Simulation summary

| Formula | Space group | Functional | Remark | ΔHf [eV/atom] |
|---|---|---|---|---|
| ordered KI₀.₂₅Cl₀.₇₅ | Pm-3m, No. 221 | r²SCAN+D4 | - | -2.11 |
| SrSn₂P₂ | P-3m1, No. 164 | PET-OMat-S (machine-learned potential) | - | -0.33 |
| TiCuAl₂ | P4/mmm, No. 123 | PBEsol | - | -0.34 |
| Mo₂IrCu | Pmm2, No. 25 | r²SCAN+D3(BJ)-ATM | - | -0.05 |
| Hf₂CP | R3m, No. 160 | r²SCAN+D3(BJ)-ATM | doubtful: it includes the strain energy of another functional's geometry | -0.62 |
| Ti₂NbCN₂ | P3m1, No. 156 | LDA | doubtful: it includes the strain energy of another functional's geometry | -1.59 |
| Au2AgSn | P-6m2 | r²SCAN+rVV10+SOC | - | 0.02 |
| MgCdHgS₃ | P3m1, No. 156 | PET-OMAD-S (machine-learned potential) | - | -0.74 |